First-principles data

Formula & Symmetry & Theory & Remark & Formation energy [eV per atom] & expt. \\
\hline
hexagonal Cs2Zn2BiP & P-6m2 & r2SCAN & - & -0.4 & - \\
hexagonal ZrTaAl & P6_3/mmc & mBEEF & - & -0.3 & - \\
CrFe2AuN & P4/mmm & LAK & doubtful & -0.1 & - \\
hexagonal Zr6CuP2 & P-62m & LDA & - & -0.8 & - \\
trigonal Ge4S5Te3 & P3m1 & SevenNet-0 (machine-learned potential) & doubtful: it includes the strain energy of another functional's geometry & -0.1 & - \\
orthorhombic LuScTa2N4O2 & Fmm2 & PBEsol & - & -1.9 & - \\
orthorhombic CuInTe2 & Pmn2_1 & HSE06 & - & -0.4 & CuInTe2 (I-42d): formation enthalpy = -107.1 kJ/mol \\
monoclinic C4H3P3 & Pc & r2SCAN+D4 & - & 0.4 & - \\
cubic CrMn2Pd & Fm-3m & RPA@PBEsol & doubtful: it includes the strain energy of another functional's geometry & -0.1 & - \\
orthorhombic Co2PtAl4 & Imm2 & OFR2 & doubtful: it includes the strain energy of another functional's geometry & -0.4 & - \\
MnAu2Sn & Fm-3m & PET-OMat-S (machine-learned potential) & - & -0.1 & - \\
monoclinic Fe5B2 & C2/c & SevenNet-l3i5 (machine-learned potential) & - & -0.3 & - \\
trigonal Nb3WSi2C6 & P3m1 & r2SCAN & - & 0.1 & - \\
orthorhombic FePt2Co & Pmmm & PBEsol & - & -0.1 & - \\
tetragonal Mg2La2Sb2C & I4/mmm & r2SCAN-L & doubtful: it includes the strain energy of another functional's geometry & -0.8 & - \\
monoclinic BaPbTi2O6 & Cm & MACE-MPA-0 (machine-learned potential) & - & -2.8 & - \\